crystal, system, theory, remark, net Bader charge of the O atom [e]
TiN(001)/m-HfO2(010)/TiN(001) stack with 7.5 excess O nm⁻² and an interstitial O, "2.4 Å inside the electrode from interface 1, 9.4×10¹³ per cm²", LAK, one site in one model; the defect moves or rebonds away from this site, -1.43